{"formula": "α-cristobalite SiO₂(101) with a single-silanol density of 4.9 nm⁻²", "case": "band of the antisymmetric Ti-Cl stretch of Cl bonded to Ti (mixed with the bend of OH bonded to Hf and Ti; skeletal bend at Ti bonded to three Cl and two O; the lower in wavenumber of 2 such; one mode per cell) at the reacting site after the step Hf-O-H* + TiCl4 → Hf-O-TiCl3* + HCl (earlier: HfCl4 binds at O-H and loses Cl as HCl, then H2O replaces the grafted group's Cl with OH, releasing HCl (three times)), 1.6 nm² cell", "xc": "r2SCAN+rVV10", "remark": "not checked against measurements; the product may have lower forms", "infrared intensity I⊥ (per cell, field perpendicular to the surface plane) [km/mol]": 0.1}